## gaseous Sc(thd)3, thd: 2,2,6,6-tetramethyl-3,5-heptanedionato
PBE0-D3(BJ) results
shortest Sc-O bond length (center to ligand): 2.072 angstrom
upper end of the range of central Sc to ligand O distances: 2.086 angstrom
intrinsic atomic orbital partial charge on the central scandium: 1.46 e
net atomic charge of the central scandium atom by Bader partitioning: 2.21 e